## ThCr2Si2-type SrCo2Si2 (I4/mmm)
r2SCAN meta-GGA results
high-energy cut-off of the phonon spectrum: 50 meV

## 51R-SiC (R3m)
r2SCAN meta-GGA results
stiffness coefficient c11: 526 GPa
stiffness coefficient c12: 110 GPa
stiffness coefficient c13: 51.4 GPa
stiffness coefficient c33: 576 GPa
stiffness coefficient c44: 172 GPa
stiffness coefficient c14: 3.1 GPa

## NaErO2 (R-3m, no. 166), T/K = 600
r2SCAN meta-GGA results
lattice thermal conductivity κ_L: 4.6 W/mK
lattice thermal conductivity κ_pure of isotopically pure material: 4.6 W/mK
phonon thermal conductivity for a grain size of 100 nm: 3.7 W/mK
phononic thermal diffusivity: 1.6 mm²/s
constant-volume heat capacity: 2.96 MJ/(m³ K)
heat-capacity-weighted anharmonic linewidth-to-frequency ratio in percent: 5.6

## CaYO2(O2) (Cm, no. 8)
r2SCAN meta-GGA results
remark: has imaginary modes; may be too low, without LO-TO splitting
highest phonon frequency ω_max: 1199 cm-1

## alpha-PbO2-type GeO2 (Pbcn), holes
r²SCAN+SOC results
thermopower at 300 K for a doping level of 1e+18 cm⁻³: 686 μV K⁻¹
thermopower at 300 K for a doping level of 1e+19 cm⁻³: 488 μV K⁻¹
thermopower at 300 K for a doping level of 1e+20 cm⁻³: 296 μV K⁻¹
thermopower at 300 K for a doping level of 1e+21 cm⁻³: 141 μV K⁻¹

## CsCl-type YRh
r2SCAN meta-GGA results
electrical resistivity at 300 K: 6 μΩ·cm

## Ti2GeSi3 (C2221)
r2SCAN meta-GGA results
average linear thermal expansivity at T = 300 K: 10.4 ×10⁻⁶ K⁻¹
mean coefficient of linear thermal expansion from 300 to 1000 K: 11.4 ×10⁻⁶ K⁻¹
mean linear CTE at 300 K (full QHA): 10.9 ×10⁻⁶ K⁻¹
electronic contribution to the thermal expansion coefficient: 0.1 ×10⁻⁶ K⁻¹
mode-averaged Grüneisen parameter ⟨γ⟩ at T = 300 K: 1.67
(∂P/∂T)_V at 300 K: 4.2 MPa/K

## AuAsO4 (C2/c, no. 15)
r2SCAN meta-GGA results
root-mean-square displacement of oxygen atoms along a at 298 K: 0.106 Å
rms displacement u_rms of O along [010] at T = 298 K: 0.145 Å
rms thermal displacement of O atoms parallel to c at 298 K: 0.105 Å